DFT results

[optB88-vdW//rev-vdW-DF2] Ti(NH)Br2* → TiBr2* + NH* on N/Ti-terminated TiN(100) (remark: the same calculation in rev-vdW-DF2 missed its lab check; the saddle has no imaginary mode on a rigid slab; the barrier may be too low, as DFT didn't follow the whole path): activation barrier relative to the adsorbed reactant = 2.62 eV
[rev-vdW-DF2] reaction AlH(CH3)Cl(a) → Al(CH3)Cl(a) + H(a) on Al-terminated γ-TiAl(110) (remark: this method puts whole depositions too far uphill): surface reaction energy ΔE, each adsorbate in its own cell = -0.50 eV